Computed values

Q: What does r²SCAN+U give for MoBO4 [I4_1/amd, tetragonal] (temperature: 300) (remark: without scattering by spins)?
A: The lattice thermal conductivity in its best direction at 300 K by the Boltzmann equation in r2SCAN+U is 56.99 W/(m K), the mean lattice thermal conductivity with one isotope of each element at 300 K by the Boltzmann equation in r2SCAN+U is 43.64 W/(m K), the lattice thermal conductivity along a at 300 K by the Boltzmann equation in r2SCAN+U is 33.19 W/(m K), the lattice thermal conductivity along b at 300 K by the Boltzmann equation in r2SCAN+U is 33.19 W/(m K) and the lattice thermal conductivity along c at 300 K by the Boltzmann equation in r2SCAN+U is 56.99 W/(m K).

Q: What does r2SCAN give for Ca2Cu9Au [Cmmm]?
A: The formation energy is -0.17 eV/atom.

Q: What does strained cells' levels (r²SCAN, without spin-orbit coupling) give for Cu2TiSe3 [C222, orthorhombic] (temperature: 600, bands: hse06, carriers: holes, doping: 19)?
A: The holes' deformation potential is 0.9 eV.

Task: estimate the r²SCAN, from the Fermi surface result for GaAl2C [P3m1, trigonal].
Answer: mean plasma frequency 4.96 eV

Q: What does r²SCAN+U give for Bi2FeScO6 [Pc, monoclinic]?
A: The largest atomic moment is 3.93 μB, the magnetisation is 0.00 T and the lead of parallel spins over the best other order is -59 meV per magnetic atom.

Task: estimate the r2SCAN result for Na2Pt3Pb5 [Cmc2_1, orthorhombic].
Answer: computed band gap 0.00 eV

Task: estimate the r²SCAN+D4 result for NbV [Fd-3m, cubic].
Answer: formation energy 0.06 eV/atom

Task: estimate the Boltzmann equation in r²SCAN+rVV10 result for BiThNSe2 [P4/nmm] (temperature: 300).
Answer: mean lattice thermal conductivity at 300 K by the Boltzmann equation in r2SCAN 3.92 W/(m K), lattice thermal conductivity in its worst direction at 300 K by the Boltzmann equation in r2SCAN 0.58 W/(m K), ratio of the best direction's lattice thermal conductivity to the worst's at 300 K by the Boltzmann equation in r2SCAN 9.67, mean width of the phonons, as a share of their frequency, at 300 K by the Boltzmann equation in r2SCAN 2.83 % and share of the lattice thermal conductivity that is tunnelling between modes at 300 K by the Boltzmann equation in r2SCAN 4.37 %

Task: estimate the an optimally tuned hybrid (PBE-based, with a spin-orbit correction) result for RbLaIn4I8 [I-4, tetragonal].
Answer: computed excess of the least direct gap over the band gap, by the optimally tuned hybrid 0.20 eV

Task: estimate the HSE06+D3 result for BONH2 [P212121].
Answer: magnetic moment 0.00 μB/atom

Q: What does r2SCAN give for TiGe7O16 [Cmmm]?
A: The computed band gap is 1.98 eV.

Task: estimate the r2SCAN result for NaLi2ErO3 [P2_1/c, monoclinic].
Answer: shear modulus 74 GPa and Young's modulus 180 GPa

Q: What does strained cells' stresses (r²SCAN+U) give for Sr4Cu2O7 [P2_1/c, monoclinic]?
A: The longitudinal modulus, as AMSET was given it is 184 GPa.

Task: estimate the HSE06 result for CaMgP2Se6 [R3, rhombohedral].
Answer: computed band gap 3.01 eV

Q: What does r2SCAN give for ScTiCN [P4/mmm, tetragonal]?
A: The bulk modulus is 233 GPa.

Task: estimate the r2SCAN result for Nb6SnBi [Pm-3, cubic].
Answer: formation energy -0.14 eV/atom